First-principles data

## HgGe2Bi2 in P2_1/m, #11
r2SCAN+rVV10 results
mass density: 8.83 g/cm3
signed distance to the hull of all other phases (positive above): 50 meV atom⁻¹
atomization energy per atom: 2.74 eV/atom
electronic DOS g(EF): 0.18 per eV per atom

## Mg5Nb3O12 in R3c, #161
GGA-PBEsol results
volume: 10.9 Å³/atom

## CoSc2VN4 in C2/m, #12
r2SCAN meta-GGA results
net magnetic moment μ: 0.00 μB per atom

## SiAs2S5 in C2
r2SCAN+rVV10 results
net magnetic moment μ: 0.00 μB per atom

## MnTcO4 in Cmmm, #65
r2SCAN meta-GGA results
formation energy per atom: -1.82 eV/atom

## BaSc2Sn3 in C2/m
r2SCAN meta-GGA results
remark: the magnetic order is undecided
net magnetic moment μ: 0.09 μB per atom

## Co3B in I-4, #82
r2SCAN meta-GGA results
mass density: 8.49 g/cm3
signed distance to the hull of all other phases (positive above): 38 meV atom⁻¹
atomization energy per atom: 5.20 eV/atom
electronic DOS g(EF): 0.72 per eV per atom
experiment: Co3B (orthorhombic, Pnma): density 8.13 g/cm³

## AlTiNS2 in Cm, #8
r2SCAN+rVV10 results
mass density: 3.26 g/cm3
signed distance to the hull of all other phases (positive above): 66 meV atom⁻¹
atomization energy per atom: 5.44 eV/atom
electronic DOS g(EF): 0.06 per eV per atom

## Fe(BF4)F in C2/c
r2SCAN+U results
volume: 13.1 Å³/atom

## Mn2SnSiO6 in Pna2_1, #33
r2SCAN+U+rVV10 results
mass density: 4.93 g/cm3
signed distance to the hull of all other phases (positive above): 74 meV atom⁻¹

## CrNb15O13 in P4/mmm, #123
r2SCAN meta-GGA results
volume: 12.7 Å³/atom

## Sr2Th4H13 (012) in Pmm2, #25
r2SCAN meta-GGA results
γ_surf: 0.98 J/m2

## Mg3Si4(BF4)6F16 in P-3, #147, gap: G0W0, wavelength: 150, thickness: 500
r2SCAN with independent particles and G0W0's gap results
polarization anisotropy of the absorption onset: 0.54 eV
abs. coeff. (150 nm): 0.00 per μm
maximum theoretical power conversion efficiency (PCE) of a solar absorber layer 500 nm thick: 0.0 %
ε∞ (IPA): 1.61
Abbe coefficient: 221.4

## Fe6Al2C in Fm-3m, #225
r2SCAN meta-GGA results
site magnetic moment (max.): 2.39 μ_B
spontaneous magnetization: 0.00 T
absolute spin polarisation at the Fermi level: 0.00 %
energy of the lowest non-ferromagnetic order relative to the ferromagnetic state: -5 meV per magnetic atom

## 1T-VSe2 in P-3m1, #164
r2SCAN meta-GGA results
magnetisation μ_0M computed with the r²SCAN functional: 0.20 T
self-consistent r2SCAN anisotropy field: -11.2 T
theoretical limit of the maximum energy product (self-consistent r2SCAN): 0 kJ/m³
dimensionless magnetic hardness calculated self-consistently with r²SCAN: 0.00

## Tl2InTaS5 in I4/m, #87
r2SCAN meta-GGA results
mass density: 6.09 g/cm3
signed distance to the hull of all other phases (positive above): 68 meV atom⁻¹
atomization energy per atom: 4.03 eV/atom

## YOsO4 in P-1, #2
HSE06 hybrid DFT results
calculated band gap Eg: 2.12 eV

## Li3CoH6 in C2/m, #12
r2SCAN meta-GGA results
volume: 7.1 Å³/atom

## BaCaB4C4 in P4/mbm, #127
r2SCAN meta-GGA results
volume: 12.0 Å³/atom

## Fe2CuAuP2 in P2_1/m, #11
r2SCAN+rVV10 results
net magnetic moment μ: 0.04 μB per atom

## Ni6O7 in P-1, #2
r2SCAN+U results
bulk modulus: 174 GPa

## Cu5O4F in P2/c, #13
r2SCAN meta-GGA results
mass density: 5.98 g/cm3
signed distance to the hull of all other phases (positive above): 24 meV atom⁻¹
atomization energy per atom: 4.04 eV/atom
electronic DOS g(EF): 0.05 per eV per atom

## millerite (NiS) in R3m, #160
r2SCAN+rVV10 results
remark: the magnetic order is undecided
site magnetic moment (max.): 0.29 μ_B
spontaneous magnetization: 0.00 T
absolute spin polarisation at the Fermi level: 0.00 %
energy of the lowest non-ferromagnetic order relative to the ferromagnetic state: -1 meV per magnetic atom
experiment: NiS (phase not stated): ordered moment 1.7 μB (for Ni, antiferromagnetic phase, absolute moment)

## TaSiO4 in P1, #1
r2SCAN meta-GGA results
mass density: 5.45 g/cm3
signed distance to the hull of all other phases (positive above): 61 meV atom⁻¹